formula; space group; case; theory; remark; isotropic hyperfine coupling constant of ¹⁷⁷Hf [MHz]; ¹⁷⁷Hf anisotropic hyperfine parameter b (A∥ = a + 2b) [MHz]
HfO2; Pca21; F on O's site next to Sr on Hf's site, charge 0, spin 1/2, on the O site with 3 Hf at a mean 2.10 Å, about C1 symmetry, nucleus: Hf with 7 O at 2.03 to 2.27 Å, 3.99 Å from the atom with the most spin; PBEsol on HSE06 geometries; "this charge is never the stable one; the electron may be partly the host's own; the isotropic part lacks core polarization"; 12.3; 5.43